Calculated properties

compound; symmetry; system; functional; remark; result
CuPdBr6; C2/m; 2D sheet, 1L; HSE06+D3(BJ); -; electron affinity (EA) 5.76 eV
YNb2Pd9; I4/mmm; neutral Y-on-Pd antisite (site 3 of 4), 24-atom cell; r2SCAN; -; "average outward displacement of the defect's nearest neighbors 0.042 angstrom; largest atomic shift in the host crystal 0.094 angstrom"
Sn2CaS5; Pmmn; 2D sheet, 1L; optB88-vdW; -; E_vac − E_VBM 6.54 eV
La2NiGa6; Fm-3m; (110) surface, 9.4 Å film; PET-OMat-S (machine-learned potential); -; γ_surf 0.91 J m-2
La2Cu4ZnSi3; C222; As substituting for Si (4-fold site), 1 in 9; HISS; -; DOS within ~0.4 eV of E_F 0.310 states/eV per atom
Rb2NaMnH6; P-3m1; -; r2SCAN+SOC; -; magnetic moment per atom 0.20 μB per atom
Ga2Ta3Zr; Fmm2; (110) surface, 6.7 Å thick film; PBEsol; -; γ_surf 2.40 J m-2
HfScSb; P4/nmm; neutral Ar interstitial, 24 atoms per supercell, pure elements as reference; PBEsol; -; formation energy 4.98 eV
Zr2AgSe4; I41/amd; W substituting for Zr, 1 in 8; r2SCAN; doubtful: the average over energy may be far from the value at the Fermi level itself, and can even change the other way; DOS within ~0.4 eV of E_F 0.217 states/eV per atom
NbTi7N8; R-3m; -; PET-OMat-S (machine-learned potential); -; "Voigt–Reuss–Hill shear modulus 146.7 GPa; E_Hill 373.9 GPa; elastic stiffness coefficient c11 462.3 GPa; elastic stiffness coefficient c12 170.8 GPa; elastic stiffness coefficient c13 196.1 GPa; elastic stiffness coefficient c33 438.4 GPa"
AlNiScN; P4/nmm; (101) surface, 9.4 Å thick film; r2SCAN; -; work function φ 3.67 eV
MgSc2B6; P6/mmm; (10-10) surface, 18.6 Å film; WC; -; DOS within ~0.2 eV of E_F 0.234 states/eV per atom